Calculated properties

According to r2SCAN+rVV10, N_{O} (site 3 of 4) in Mg6CdZnO8 (space group C2/m, no. 12) (with 12.5% nitrogen) has a net spin moment of the cell of 1 μB and a largest spin moment on one atom of 0.694 μB.
At the TASK level, Ir substituting for In in chalcopyrite AgInS2 (space group I-42d) (1 in 8) (remark: doubtful: the moment doesn't fit the electron count, so bands are partly filled on this k-mesh) shows a net spin moment of the cell of 0.662 μB and a largest spin moment on one atom of 0.394 μB.
At the LDA level, neutral V_{Ag} in AgCrTiS4 (space group I2_12_12_1, no. 24) (supercell of 28 atoms) (remark: doubtful: the moment doesn't fit the electron count, so bands are partly filled on this k-mesh) shows a net spin moment of the cell of 11.12 μB and a largest spin moment on one atom of 2.982 μB.
According to TASK, Rh substituting for Pd in Ca2PdH4 (space group I4/mmm) (1 in 5) has a net spin moment of the cell of 1 μB and a largest spin moment on one atom of 0.516 μB.
According to PBEsol, neutral V_{Ba} in BaSn2F5I (space group Pmma, no. 51) (supercell of 36 atoms) (remark: doubtful: the moment doesn't fit the electron count, so bands are partly filled on this k-mesh) has a net spin moment of the cell of 1.325 μB and a largest spin moment on one atom of 0.227 μB.
According to r2SCAN+D3(BJ), Cd_{Cu} in 3R β-CuCNS (space group R3m, no. 160) (with 6.25% cadmium) has a net spin moment of the cell of 1 μB and a largest spin moment on one atom of 0.160 μB.
According to GAM, a neutral Br vacancy in Tl2PtCl5Br (space group I4mm) (36-atom cell) has a net spin moment of the cell of 0.999 μB and a largest spin moment on one atom of 0.503 μB.
According to r2SCAN, Fe substituting for Sn in Ta2SnO6 (space group C2/c) (1 in 4) has a net spin moment of the cell of 4 μB and a largest spin moment on one atom of 3.430 μB.
According to r2SCAN+rVV10, Sb substituting for Te in Cs3RbTe2 (space group P-4m2) (1 in 8) has a net spin moment of the cell of 1 μB and a largest spin moment on one atom of 0.695 μB.
According to HSE06, Ni_{Ag} in BaAgSb (space group P6_3/mmc, no. 194) (site fraction 1/8) (remark: doubtful) has a net spin moment of the cell of 0.000 μB and a largest spin moment on one atom of 0.000 μB.
According to PBEsol, Sn substituting for Nb in Cs2AgNbSe4 (space group Fddd) (1 in 4) has a net spin moment of the cell of 1 μB and a largest spin moment on one atom of 0.090 μB.
At the r2SCAN level, neutral Sc_{Cr} in ScCrS3 (space group R-3, no. 148) (supercell of 30 atoms) shows a net spin moment of the cell of 15 μB and a largest spin moment on one atom of 2.860 μB.
According to r2SCAN, S_{Se} in NaGdSe2 (space group R-3m, no. 166) (with 12.5% sulfur) has a net spin moment of the cell of 28 μB and a largest spin moment on one atom of 7.019 μB.
According to r2SCAN, S_{Cl} (site 4 of 4) in KMo2O2Cl7 (space group C2/c, no. 15) (site fraction 1/14) has a net spin moment of the cell of 3 μB and a largest spin moment on one atom of 0.463 μB.
At the HSE12s level, N_{O} (site 2 of 2) in WV2O6 (space group P4_2/mnm, no. 136) (with 4.17% nitrogen) (remark: doubtful: the cell isn't fully relaxed) shows a net spin moment of the cell of 15 μB and a largest spin moment on one atom of 1.685 μB.
At the HSE06 level, Fe_{Nb} (4-fold site) in Ba2Nb5O9 (space group P4/mmm, no. 123) (site fraction 1/10) shows a net spin moment of the cell of 1.67 μB and a largest spin moment on one atom of 3.207 μB.